DFT results

bare Cu(111), surface Cu atom (bonded to 9 Cu, and to Si of the adsorbate; level with the adsorbate-free surface's top heavy atom; one of 2 alike) beside reacted SiH3(OH) (split into H3OSi (on Cu) and H (on Cu)), coverage 1.14 per nm²
functional: PBEsol ΔSCF on r²SCAN+rVV10 geometries
remark: its lab check passed, but had no case like this; other products may be lower
Cu 2p3/2 core-level binding energy (CLBE, Fermi-level reference, aligned to one measured peak): 932.86 eV
Cu 2p3/2 core-level shift with respect to the substrate line: 0.05 eV